Computed values

GGA-PBEsol predicts that the band of the Hf-O stretch of OH bonded to Hf (one mode per cell) at the reacting site before the step O-H* + O-MoO2Cl* → (O)2MoO2* + HCl (earlier: MoO2Cl2 binds at O-H and loses Cl as HCl) on hydroxylated m-HfO$_{2}$($\bar{1}$11) surface (OH coverage: 2.3 nm⁻² terminal, 2.3 nm⁻² bridging) (lateral cell size 1.3 nm²) (remark: not checked against measurements; other bonds also changed, which the equation doesn't show) has an infrared intensity (per cell, field normal to the surface) of 32 km/mol.
GGA-PBEsol predicts that the band of the antisymmetric Hf-Cl stretch of Cl bonded to Hf (mixed with the skeletal bend at Hf bonded to two Cl and three O; 2 modes per cell) at the reacting site after the step O-HfCl3* + iPrOH → O-HfCl2(OiPr)* + HCl (earlier: HfCl4 binds at O-H and loses Cl as HCl) on (101) surface of α-cristobalite SiO$_{2}$ with 4.9 Q³ silanols/nm² (lateral cell size 1.6 nm²) (remark: not checked against measurements; another conformer than in r2SCAN+rVV10; the product may have lower forms; less sure, as it couples to atoms that were held; rough, from few k-points) has an infrared intensity (per cell, summed over both in-plane directions) of 130 km/mol.
r2SCAN+rVV10 predicts that the band of the umbrella of CH3 bonded to Al (one mode per cell) at the reacting site after the step AlMe3 → AlMe2* + Me* on clean Ru(0001) surface (lateral cell size 1.0 nm²) (remark: not checked against measurements; the product may have lower forms) has an infrared intensity (per cell, field normal to the surface) of 8.6 km/mol.
GGA-PBEsol predicts that the band of the twist of NH2 bonded to Hf and Si (mixed with the wag of NH2 bonded to Hf and Si; rock of CH3 bonded to N; one mode per cell) at the reacting site after the step N-H* + Hf(NMe2)4 → N-Hf(NMe2)3* + HNMe2 on β-Si3N4(10-10) with 4.5 NH2 and 4.5 NH per nm² (1.3 nm² cell) (remark: not checked against measurements; the product may have lower forms) has an infrared intensity (per cell, field normal to the surface) of 20 km/mol.
rev-vdW-DF2 predicts that the band of the torsion of OH bonded to Ga (one mode per cell) at the reacting site after the step O-HfCl3* + H2O → O-HfCl2(OH)* + HCl (earlier: HfCl4 binds at O-H and loses Cl as HCl) on OH-terminated amorphous InGaZnO$_{4}$ (6.9 OH nm⁻²) (lateral cell size 1.2 nm²) (remark: not checked against measurements; one small patch, and a learned potential made the glass; other bonds also changed, which the equation doesn't show; the product may have lower forms) has an infrared intensity (per cell, field normal to the surface) of 20 km/mol.
GGA-PBEsol predicts that the band of the C-C stretch of CH bonded to two C and W (mixed with the bend of CH bonded to two C and two W; bend of CH bonded to two C and W; the highest in wavenumber of 3 such; one mode per cell) at the reacting site after the step aniline → NHPh* + H* (aniline dissociates at a bond to H) on clean W(110) surface (lateral cell size 1.1 nm²) (remark: not checked against measurements; the product may have lower forms) has an infrared intensity (per cell, field normal to the surface) of 0.0 km/mol.
r2SCAN+rVV10 predicts that the band of the antisymmetric deformation of CH3 bonded to C (the higher in wavenumber of 2 such; one mode per cell) at the reacting site before the step Et* + H* → C2H6 (earlier: C2H6 dissociates at a bond to H) on clean Rh(111) surface (lateral cell size 1.0 nm²) (remark: not checked against measurements) has an infrared intensity (per cell, field normal to the surface) of 0.5 km/mol.
GGA-PBEsol gives the band of the rock of CH3 bonded to Zn (2 modes per cell) at the reacting site after the step Zn(CH3)2(g) + H* → ZnCH3* + CH4(g) (at a surface P atom; with one H on each dimer) on H-covered In0.5Ga0.5P(001)-2×2 (1.3 nm² cell) (remark: not checked against measurements; the product may have lower forms) an infrared intensity (per cell, field normal to the surface) of 4.8 km/mol.
r2SCAN+rVV10 gives the band of the Hf-O stretch of OH bonded to Hf (mixed with the motion of the slab's own bonds; 3 modes per cell) at the reacting site before the step O-H* + O-Hf(OH)3* → (O)2Hf(OH)2* + H2O (earlier: HfCl4 binds at O-H and loses Cl as HCl, then H2O replaces the grafted group's Cl with OH, releasing HCl (three times)) on OH-terminated α-Al$_{2}$O$_{3}$(0001) with 15.3 bridging OH nm⁻² (lateral cell size 1.4 nm²) (remark: not checked against measurements; less sure, as it couples to atoms that were held) an infrared intensity (per cell, field normal to the surface) of 61 km/mol.
r2SCAN+rVV10 gives the band of the Si-H stretch of SiH bonded to three Si (3 modes per cell) at the reacting site after the step Si-H* + Hf(OMe)4 → Si-Hf(OMe)3* + MeOH on H-terminated Si(100)-(2×1) (one H per dimer atom) (lateral cell size 1.2 nm²) (remark: not checked against measurements; the product may have lower forms) an infrared intensity (per cell, field normal to the surface) of 53 km/mol.
rev-vdW-DF2 predicts that the band of the C-C stretch of CH3 bonded to C (2 modes per cell) at the reacting site before the step ZnEt* → Zn* + Et* (earlier: ZnEt2 dissociates at its bond to Et) on clean Ir(111) surface (lateral cell size 1.0 nm²) (remark: not checked against measurements) has an infrared intensity (per cell, field normal to the surface) of 7.1 km/mol.
GGA-PBEsol gives the band of the rock of CH3 bonded to Si (mixed with the antisymmetric Si-C stretch of CH3 bonded to Si; the 3rd highest in wavenumber of 3 such; 2 modes per cell) at the reacting site after the step SiMe3(NMe2) → SiMe3* + NMe2* on bare Ge(100), with buckled dimers (p(2×2)) (1.3 nm² cell) (remark: not checked against measurements; the product may have lower forms; rough, from few k-points) an infrared intensity (per cell, summed over both in-plane directions) of 33 km/mol.